Computed values

Q: What does r2SCAN on HSE06 geometries give for Hf on Ga's site next to interstitial O in β-Ga2O3 (space group C2/m) (charge 0, spin 1/2, on the Ga site with 6 O at a mean 2.00 Å, about C1 symmetry, nucleus: Ga with 4 O at 1.83 to 1.89 Å, 2.37 Å from the atom with the most spin) (remark: this charge is never the stable one)?
A: The quadrupole coupling eQVzz/h of ⁶⁹Ga is 26.4 MHz and the net spin on the atom (in its Voronoi cell) is -0.005 electrons.

Task: estimate the r2SCAN on HSE06 geometries result for the Zn_Ga–V_Ga center in wurtzite GaN (charge -1, spin 3/2, about C1 symmetry, nucleus: Ga with 4 N at 1.90 to 1.97 Å, 1.9 Å from the atom with the most spin).
Answer: quadrupole coupling eQVzz/h of ⁶⁹Ga 14.0 MHz and net spin on the atom (in its Voronoi cell) -0.005 electrons